According to r2SCAN, magnesium sulfide (MgS) [P6_3mc] (started as P63mc) has a formation energy of -1.65 eV per atom. Measurements on MgS (rock salt, Fm-3m) find a formation enthalpy of -346 kJ/mol.
At the HSE06 level, AlB2N2P [P3m1] (remark: doubtful: it includes the strain energy of another functional's geometry) shows a formation energy of -0.66 eV per atom.
According to rev-vdW-DF2, ordered MgGeSe1.5Te1.5 [Cm] has a formation energy of -0.40 eV per atom.
According to r2SCAN, Y2S2Te [Immm] has a formation energy of -2.20 eV per atom.
According to rVV10, ordered MoSe1.5Te0.25S0.25 [P1] has a formation energy of -0.48 eV per atom.
According to PBEsol, La2NSF [C2/m] has a formation energy of -2.52 eV per atom.
At the SevenNet-l3i5 (machine-learned potential) level, Cr3Si-type Ti3Pt shows a formation energy of -0.69 eV per atom.
At the PET-MAD-S 1.6 (machine-learned potential) level, ordered Ga0.75Al0.25P0.25As0.75 [Pmm2] shows a formation energy of -0.51 eV per atom.